* Ba3Ti3O6(BO3)2 [No. 189]: r2SCAN ρ 4.99 g cm⁻³, energy relative to competing phases 14 meV per atom, cohesive energy per atom 6.55 eV atom⁻¹
* ZnAl3ON3 [No. 156]: r2SCAN net spin moment 0.00 μB/atom